First-principles data

an extra Ru atom in amorphous CaMgSi2O6, charge 0, mean over cells' lowest sites by DFT-r2SCAN (remark: this method missed its lab check; a learned potential made the glass) → distance from Ru to its nearest atom 2.06 Å